With optPBE-vdW, we obtain for NiCoRu2Sr4Si4 (Fmm2) a theoretical band gap E_g of 0.0 eV.
With WC, we obtain for NiSiP2 (P-4m2) (C222 configuration) a theoretical band gap E_g of 0.0 eV.
Calculations on Y2Si2O7 (P2_1/m) (-0.5% isotropic strain within the (010) plane) with HSE06 yield a theoretical band gap E_g of 7.1 eV.
Calculations on Al2Ga2In2PN5 (C2) with HSE06 yield a theoretical band gap E_g of 1.2 eV.
With HSE06, we obtain for FeCaSi2O6 (C2/c) (ferromagnetic (001) planes stacked antiferromagnetically) a theoretical band gap E_g of 3.8 eV.
With HSE06, we obtain for Zn2HgPb2Se5 (R3m) a theoretical band gap E_g of 0.5 eV.
Calculations on C2H6Br5SeTa (Cmc2_1) (using the C2H6Cl5SeTa cell parameters) with ωB97X yield a theoretical band gap E_g of 7.5 eV.
Calculations on Ca4Pt4Si3Ge (R3) with PBEsol yield a theoretical band gap E_g of 0.0 eV.
In the lab, unstrained NiS2 (pyrite, Pa-3) shows a band gap of 0.3 eV. With rVV10, we obtain for NiS2 (P63mc) (-3.6% uniaxial strain along [11-20], other dimensions held) a theoretical band gap E_g of 0.0 eV.
Calculations on CS2 (P4_2/mnm) with HSE06+D3 yield a theoretical band gap E_g of 4.1 eV.
With DD-r²SCANH, we obtain for FeN3O3Br (P6_3mc) (pressure: 2 GPa) a theoretical band gap E_g of 3.6 eV.
With HSE06, we obtain for Sr2BaS3 (C2/m) a theoretical band gap E_g of 3.3 eV.